First-principles data

Task: estimate the rev-vdW-DF2//r2SCAN+rVV10 result for the reaction Hf(NMe2)4 → C8H23HfN4* + H* (by C-H scission; Hf(NMe2)4 = tetrakis(dimethylamido)hafnium) at a full inhibitor layer of (dimethylamino)dimethyl(octyl)silane (bound by SiMe2(nOct)(NMe2) → SiC11H26N* + CH3*; 1.3 per nm²) on bare W(110) surface (surface cell area 1.48 nm²) (remark: not checked against measurements).
Answer: transition-state energy referenced to the reactants at infinite separation 0.40 eV and ΔETS, inhibited minus uninhibited surface, each at its best site 3.44 eV